In5GaBi [P4/mmm] by r²SCAN → lightness in the CIE L*a*b* color space 93, CIE a* 2, CIELAB b* 1, C* (CIELAB color) 2
SrYAgSe3 [P21/m, #11] by r2SCAN+rVV10 → B/G 1.87, longitudinal speed of sound 3.92 km/s, S-wave velocity V_S 2.19 km/s, Debye-averaged speed of sound 2.44 km/s, T_Debye 245 K, κ_min 0.53 W/(m K)
MnCmO4 [I41/amd] by r2SCAN+U → net magnetic moment 0.00 μB per formula unit
Ba3Au2In4 [C2/m, #12] by r²SCAN → ε″ (interband, 3 eV) 12, ε″ (interband, 5 eV) 5.1
CsLiPbCl6 [P312] by r2SCAN+rVV10 → Pb quadrupolar asymmetry parameter η_Q 0.00, electric field gradient V_zz at Cl 18.4 ×10²¹ V/m², Cl quadrupolar asymmetry parameter η_Q 0.17, magnitude of e²qQ/h at the Cl site 36.3 MHz, highest zero-field quadrupole resonance frequency of the Cl nuclei 18.2 MHz
magnesium trifluoromethanesulfonate [R-3, #148] by r2SCAN+rVV10 → compression modulus 17 GPa
SrAu2O4 [I41/a, #88] by r²SCAN → 5d-projected electron count per Au site in the occupied bands 8.8, VBM-referenced center of mass of the occupied Au 5d partial DOS -3.89 eV, 2p-projected electron count per O site in the occupied bands 5.0, VBM-referenced center of mass of the occupied O 2p partial DOS -2.84 eV
C9H19ClN2O2S2Si [Pc] by r2SCAN+rVV10 → electron effective mass 22.00 m0
Hf3CrCo8 [R3m, #160] by r²SCAN → magnitude of the Hf spin magnetic moment with spin-orbit coupling 0.27 μ_B, magnitude of the Cr spin magnetic moment with spin-orbit coupling 3.26 μ_B, net spin moment with SOC 13.49 μB per formula unit
Ba4CaInAl5 [P-6m2, #187] by r²SCAN → 5p-projected electron count per Ba site in the occupied bands 6.0, Ba 5p-band center vs. E_F (occupied states) -14.07 eV, 5s-projected electron count per In site in the occupied bands 1.6, In 5s-band center vs. E_F (occupied states) -4.80 eV, 5p-projected electron count per In site in the occupied bands 3.5, In 5p-band center vs. E_F (occupied states) -0.62 eV
WMoTe3Se [P-6m2] by r2SCAN shifted to the HSE06 gap+SOC → calculated absorption onset relative to the band gap 0.76 eV, direct absorption onset at α = 10 μm⁻¹ 1.67 eV, direct optical absorption coefficient α at λ = 589 nm 30 per μm, photovoltaic efficiency limit of a 0.5 μm film from direct optical transitions 6.1 %
SbSe [P-3m1] by r2SCAN+rVV10 → R(450 nm) 62 %, R(550 nm) 60 %, R(633 nm) 56 %, R(650 nm) 56 %
CaAu2Si2 [I4/mmm, #139] by r²SCAN → modulus of elasticity in shear 40.9 GPa, Young modulus 108 GPa, Poisson ratio 0.33, density 8.63 g/cc, hydrostatic bulk modulus 104 GPa, elastic anisotropy (universal index) 0.75
TiSbTe4 [C2/m, #12] by r2SCAN+rVV10 → ε″ (interband, 0.5 eV) 17, ε″ (interband, 0.75 eV) 20, ε″ (interband, 1 eV) 22, ε″ (interband, 1.25 eV) 20, ε″ (interband, 1.5 eV) 17, ε″ (interband, 2 eV) 12
MnRhSn4 [I422, #97] by r²SCAN → distance between the nearest manganese and rhodium atoms 2.75 Å, distance between the nearest manganese and tin atoms 2.85 Å
Ca3GeN3 [R-3] by r2SCAN+SOC → VB spin splitting 0.00 meV, spin-splitting parameter α of the valence band 0.00 eV Å, conduction-band spin splitting 0.00 meV, conduction-band spin-splitting coefficient α 0.00 eV Å